Simulation summary

compound, space group, system, method, remark, result
ordered Mg₀.₅Zn₀.₅Se, P3m1, "neutral Vac_Se (next to 1 Mg and 3 Zn), 36-atom cell, chemical potentials of the pure elements", PET-OMat-S+D3(BJ) (machine-learned potential), -, E_form 3.8 eV
(100)-oriented PdSn surface, Pnma, 12.3 Å thin film, DFT (LDA), doubtful, density of states N(E) averaged over approximately E_F ± 0.2 eV 0.378 states/eV per atom
YAlO₃, R-3c, -, BLYP, -, calculated energy band gap 5.1 eV
Sr₂TiRuO₆, I4/m, "neutral Vac_O (site 2 of 2), 30-atom cell, chemical potentials of the pure elements", SevenNet-l3i5 (machine-learned potential), -, E_form 3.7 eV
ordered Ga₀.₅Al₀.₅P₀.₅Sb₀.₅, R3m, -, DFT-PBE, doubtful, density of states N(E) averaged over approximately E_F ± 0.2 eV 0.029 states/eV per atom
CdZnO2, P4/mmm, "(110) surface, 6.8 Å film", DFT-PBEsol, -, density of states N(E) averaged over approximately E_F ± 0.2 eV 0.055 states/eV per atom
Ca₆SnPbO₂, Fm-3m, -, DFT (LDA), -, "largest normal-mode wavenumber at the simulation cell's Brillouin-zone center 365.9 cm⁻¹; E_mix (ref. Ca₃PbO and Ca₃SnO, both Pm-3m) 0.229 meV/atom"
(001)-oriented MnS₂ surface, Fd-3m, 9.3 Å thin film, DFT-PBEsol, -, density of states N(E) averaged over approximately E_F ± 0.2 eV 0.449 states/eV per atom; spin polarization near the Fermi level -5.08 %; max. atomic spin moment m_s 2.508 Bohr magnetons
InAlPSb, R3m, "(11-20) surface, 4.2 Å film", DFT-PBE, -, calculated energy band gap 1.7 eV
MgAl, R-3m, "(10-10) surface, 3.5 Å film", DFT-PBEsol, doubtful, density of states N(E) averaged over approximately E_F ± 0.2 eV 0.575 states/eV per atom
Co6NiPtSi8, R3, -, DFT-PBEsol, doubtful: it includes the strain energy of another functional's geometry, "E_mix (ref. Co₃PtSi₄ and Co₃NiSi₄, both R3) 1.631 meV/atom"
(100)-oriented orthorhombic MgSiN₂ surface, Pna2₁, 5.3 Å thin film, PBE0@PBE, -, E_vac − E_CBM 1.8 eV